formula, symmetry, functional, volume per atom [Å³/atom]
Na3 Se4 Ta1, I-42m, GGA-PBEsol, 31.8
C1 N2 Nb1 W2, Cm, r2SCAN+D3(BJ)-ATM, 10.4